Calculated properties

Within DFT-r2SCAN, MgRhPd<sub>6</sub> (space group #123) is found to have a calculated band gap of 0.00 eV.

WNi<sub>2</sub>Ir (space group #59) was studied in DFT-r2SCAN, where its states at the Fermi level equals 0.75 per eV per atom.

TbCrO4 (space group I4122) was studied in r2SCAN+U, where its electron effective mass equals 4.10 m_e.

Within r2SCAN+rVV10, K<sub>2</sub>Tl<sub>2</sub>Te<sub>2</sub>Se (space group #12) is found to have a sunlight absorbed by an opaque piece of 64 %, a daylight through a 10 nm film of 66 %, a width of hyperbolic range of 0.69 eV and a mean interband ε2 from 800 to 2500 nm of 13.

Within r2SCAN+rVV10, Pt2InTe3 (space group P-3m1) is found to have a resistivity times mean free path along worst axis of 49.5 ×10⁻¹⁶ Ω m².

Within DFT-r2SCAN, Y<sub>2</sub>Zn<sub>12</sub>Ga<sub>5</sub> (space group #166) is found to have a wavelength (dip in reflectance) of 560 nm and a reflectance (dip in reflectance) of 67 %.

Fr<sub>2</sub>PbBr<sub>2</sub>Cl<sub>2</sub> (space group #139) was studied in r2SCAN+rVV10, where its bulk over shear modulus equals 2.81, its longitudinal sound speed equals 2.34 km/s, its transverse sound speed equals 1.15 km/s, its mean sound speed equals 1.29 km/s, its Debye temperature equals 111 K and its minimum lattice thermal conductivity equals 0.22 W/(m K).

Mg2Pt8Sb (space group P4/mmm) was studied in DFT-r2SCAN, where its states at the Fermi level per eV per atom of its element (Pt 5d) equals 0.78, its states at the Fermi level per eV per atom of its element (Sb 5s) equals 0.033 and its states at the Fermi level per eV per atom of its element (Sb 5p) equals 0.29.

Within r2SCAN with spin–orbit coupling, Ca<sub>3</sub>Se<sub>2</sub>S (space group #71) is found to have a valence split off energy of 0.32 eV, a valence spin splitting of 0.00 meV, a valence spin splitting coefficient α of 0.00 eV Å, a conduction spin splitting of 0.00 meV and a conduction spin splitting coefficient α of 0.00 eV Å.

Within DFT-r2SCAN, Hf<sub>3</sub>Pt<sub>5</sub> (space group #123) is found to have a calculated band gap with spin-orbit coupling of 0.00 eV.

Within r2SCAN+rVV10, NaMg<sub>2</sub>In<sub>2</sub>Cl<sub>7</sub> (space group #12) is found to have a volume of 25.6 Å³/atom.

Hf<sub>4</sub>Co<sub>3</sub>Rh (space group #166) was studied in DFT-r2SCAN, where its magnetisation equals 0.33 T and its spin polarisation at Fermi level equals 56 %.

Pu<sub>2</sub>Br<sub>2</sub>F<sub>3</sub> (space group #12) was studied in r2SCAN+U, where its volume equals 20.1 Å³/atom.

Ba<sub>3</sub>Ca<sub>3</sub>As<sub>2</sub>P<sub>4</sub> (space group #189) was studied in r2SCAN+rVV10, where its electron density of states mass equals 1.1 m_e, its effective density of conduction states at 300 K equals 3e+19 per cm³, its distance to the next conduction band equals 0.36 eV, its hole mass equals 0.79 m_e, its hole density of states mass equals 1.2 m_e and its effective density of valence states at 300 K equals 3.4e+19 per cm³.

Within r2SCAN+rVV10, Y<sub>8</sub>Sb<sub>3</sub>Te<sub>4</sub>S (space group #166) is found to have a formation energy of -1.60 eV/atom.

Hf2TiAl (space group Pmma) was studied in DFT-r2SCAN, where its states at the Fermi level equals 0.55 per eV per atom.